Simulation summary

Al1 Ga1 Nb2 (P2₁/m) by r2SCAN => ħω_p 3.20 eV, RMS Fermi velocity 5.02 ×10⁵ m/s, resistivity–mean free path product (ρλ) 25.9 ×10⁻¹⁶ Ω m², ħω_p,min 2.94 eV, Drude plasma energy (maximum over directions) 3.38 eV, ρλ product along the best axis 24.5 ×10⁻¹⁶ Ω m²
Mg2 Pd1 Si2 (C2/m) by r2SCAN => ħω_p 4.55 eV, RMS Fermi velocity 7.31 ×10⁵ m/s, resistivity–mean free path product (ρλ) 18.4 ×10⁻¹⁶ Ω m², ħω_p,min 3.57 eV, Drude plasma energy (maximum over directions) 5.46 eV, ρλ product along the best axis 13.5 ×10⁻¹⁶ Ω m²
Al2 Cu1 Se4 (P4̄2m) by r2SCAN => ħω_p 2.52 eV, RMS Fermi velocity 3.06 ×10⁵ m/s, resistivity–mean free path product (ρλ) 25.2 ×10⁻¹⁶ Ω m², ħω_p,min 1.23 eV, Drude plasma energy (maximum over directions) 2.96 eV, ρλ product along the best axis 19.4 ×10⁻¹⁶ Ω m²
C3 N3 Sb2 Zr8 (P3̄m1) by r2SCAN => ħω_p 3.78 eV, RMS Fermi velocity 4.42 ×10⁵ m/s, resistivity–mean free path product (ρλ) 16.9 ×10⁻¹⁶ Ω m², ħω_p,min 2.44 eV, Drude plasma energy (maximum over directions) 4.30 eV, ρλ product along the best axis 13.2 ×10⁻¹⁶ Ω m²
Zn3 Zr1 (P6₃/mmc) by r2SCAN => ħω_p 4.18 eV, RMS Fermi velocity 5.01 ×10⁵ m/s, resistivity–mean free path product (ρλ) 15.6 ×10⁻¹⁶ Ω m², ħω_p,min 4.03 eV, Drude plasma energy (maximum over directions) 4.25 eV, ρλ product along the best axis 15.2 ×10⁻¹⁶ Ω m²
Ba2GaAsP (Pmmn) by r2SCAN+rVV10 => ħω_p 3.41 eV, RMS Fermi velocity 6.11 ×10⁵ m/s, resistivity–mean free path product (ρλ) 29.1 ×10⁻¹⁶ Ω m², ħω_p,min 1.24 eV, Drude plasma energy (maximum over directions) 5.38 eV, ρλ product along the best axis 12.6 ×10⁻¹⁶ Ω m²
Al3 Y2 Zn1 (P6₃/mmc) by r2SCAN => ħω_p 4.02 eV, RMS Fermi velocity 4.26 ×10⁵ m/s, resistivity–mean free path product (ρλ) 14.1 ×10⁻¹⁶ Ω m², ħω_p,min 3.47 eV, Drude plasma energy (maximum over directions) 4.93 eV, ρλ product along the best axis 9.48 ×10⁻¹⁶ Ω m²
Au3 Cu1 Sb4 Sr2 (P4̄m2) by r2SCAN+rVV10 => ħω_p 4.35 eV, RMS Fermi velocity 8.04 ×10⁵ m/s, resistivity–mean free path product (ρλ) 22.4 ×10⁻¹⁶ Ω m², ħω_p,min 2.18 eV, Drude plasma energy (maximum over directions) 5.10 eV, ρλ product along the best axis 16.5 ×10⁻¹⁶ Ω m²
P3 S1 Sc8 Te3 (R3̄m) by r2SCAN => ħω_p 2.34 eV, RMS Fermi velocity 3.07 ×10⁵ m/s, resistivity–mean free path product (ρλ) 30.4 ×10⁻¹⁶ Ω m², ħω_p,min 1.37 eV, Drude plasma energy (maximum over directions) 2.69 eV, ρλ product along the best axis 23.4 ×10⁻¹⁶ Ω m²
In11 Mg9 Ni4 (Cmmm) by r2SCAN => ħω_p 4.40 eV, RMS Fermi velocity 6.35 ×10⁵ m/s, resistivity–mean free path product (ρλ) 17.6 ×10⁻¹⁶ Ω m², ħω_p,min 3.97 eV, Drude plasma energy (maximum over directions) 4.98 eV, ρλ product along the best axis 14.8 ×10⁻¹⁶ Ω m²
B2 Ir5 Mg3 (P4/mbm) by r2SCAN => ħω_p 5.29 eV, RMS Fermi velocity 7.07 ×10⁵ m/s, resistivity–mean free path product (ρλ) 13.3 ×10⁻¹⁶ Ω m², ħω_p,min 3.61 eV, Drude plasma energy (maximum over directions) 7.62 eV, ρλ product along the best axis 6.87 ×10⁻¹⁶ Ω m²
Ir1 Sc6 Zn5 (Cmmm) by r2SCAN => ħω_p 3.39 eV, RMS Fermi velocity 3.72 ×10⁵ m/s, resistivity–mean free path product (ρλ) 16.5 ×10⁻¹⁶ Ω m², ħω_p,min 3.01 eV, Drude plasma energy (maximum over directions) 3.80 eV, ρλ product along the best axis 13.4 ×10⁻¹⁶ Ω m²
Ba2 P4 Pd5 (Fmmm) by r2SCAN => ħω_p 3.16 eV, RMS Fermi velocity 4.51 ×10⁵ m/s, resistivity–mean free path product (ρλ) 23.6 ×10⁻¹⁶ Ω m², ħω_p,min 2.94 eV, Drude plasma energy (maximum over directions) 3.36 eV, ρλ product along the best axis 22.3 ×10⁻¹⁶ Ω m²
Ga4 Ir1 La2 Zn3 (P4̄m2) by r2SCAN => ħω_p 4.25 eV, RMS Fermi velocity 5.09 ×10⁵ m/s, resistivity–mean free path product (ρλ) 15.7 ×10⁻¹⁶ Ω m², ħω_p,min 3.94 eV, Drude plasma energy (maximum over directions) 4.40 eV, ρλ product along the best axis 14.9 ×10⁻¹⁶ Ω m²
Ni5 P1 (C2/m) by r2SCAN => ħω_p 3.16 eV, RMS Fermi velocity 2.13 ×10⁵ m/s, resistivity–mean free path product (ρλ) 11.7 ×10⁻¹⁶ Ω m², ħω_p,min 2.90 eV, Drude plasma energy (maximum over directions) 3.35 eV, ρλ product along the best axis 10.5 ×10⁻¹⁶ Ω m²
Ca4 Rh2 Zn3 (C2/m) by r2SCAN => ħω_p 3.32 eV, RMS Fermi velocity 4.44 ×10⁵ m/s, resistivity–mean free path product (ρλ) 21.2 ×10⁻¹⁶ Ω m², ħω_p,min 2.74 eV, Drude plasma energy (maximum over directions) 3.72 eV, ρλ product along the best axis 17.4 ×10⁻¹⁶ Ω m²
Se4 Y3 (C2/m) by r2SCAN+rVV10 => ħω_p 2.11 eV, RMS Fermi velocity 3.73 ×10⁵ m/s, resistivity–mean free path product (ρλ) 44.0 ×10⁻¹⁶ Ω m², ħω_p,min 0.82 eV, Drude plasma energy (maximum over directions) 2.87 eV, ρλ product along the best axis 23.5 ×10⁻¹⁶ Ω m²
Ru3 Ta2 Zr1 (P4/mmm) by r2SCAN => ħω_p 3.86 eV, RMS Fermi velocity 3.65 ×10⁵ m/s, resistivity–mean free path product (ρλ) 14.2 ×10⁻¹⁶ Ω m², ħω_p,min 2.83 eV, Drude plasma energy (maximum over directions) 4.29 eV, ρλ product along the best axis 11.9 ×10⁻¹⁶ Ω m²
Au1 Cs6 H4 (Cmcm) by r2SCAN+rVV10 => ħω_p 1.57 eV, RMS Fermi velocity 2.92 ×10⁵ m/s, resistivity–mean free path product (ρλ) 60.4 ×10⁻¹⁶ Ω m², ħω_p,min 0.96 eV, Drude plasma energy (maximum over directions) 2.28 eV, ρλ product along the best axis 29.8 ×10⁻¹⁶ Ω m²
shandite Rh₃Sn₂S₂ by r2SCAN => ħω_p 2.22 eV, RMS Fermi velocity 2.55 ×10⁵ m/s, resistivity–mean free path product (ρλ) 26.4 ×10⁻¹⁶ Ω m², ħω_p,min 2.09 eV, Drude plasma energy (maximum over directions) 2.48 eV, ρλ product along the best axis 21.0 ×10⁻¹⁶ Ω m²
Fe2 Pt1 Rh6 (C2/m) by r2SCAN => ħω_p 2.79 eV, RMS Fermi velocity 2.12 ×10⁵ m/s, resistivity–mean free path product (ρλ) 14.8 ×10⁻¹⁶ Ω m², ħω_p,min 2.49 eV, Drude plasma energy (maximum over directions) 3.04 eV, ρλ product along the best axis 12.3 ×10⁻¹⁶ Ω m²
S1 Se1 Te1 Zr1 (P2₁/m) by r2SCAN+rVV10 => ħω_p 0.81 eV, RMS Fermi velocity 3.24 ×10⁵ m/s, resistivity–mean free path product (ρλ) 295 ×10⁻¹⁶ Ω m², ħω_p,min 0.34 eV, Drude plasma energy (maximum over directions) 1.18 eV, ρλ product along the best axis 202 ×10⁻¹⁶ Ω m²
Cu1 Ir5 Ti6 (Immm) by r2SCAN => ħω_p 4.25 eV, RMS Fermi velocity 3.36 ×10⁵ m/s, resistivity–mean free path product (ρλ) 10.2 ×10⁻¹⁶ Ω m², ħω_p,min 3.55 eV, Drude plasma energy (maximum over directions) 5.36 eV, ρλ product along the best axis 6.69 ×10⁻¹⁶ Ω m²
Hf1 In1 Ni1 Rh1 (F4̄3m) by r2SCAN => ħω_p 3.07 eV, RMS Fermi velocity 3.73 ×10⁵ m/s, resistivity–mean free path product (ρλ) 20.7 ×10⁻¹⁶ Ω m²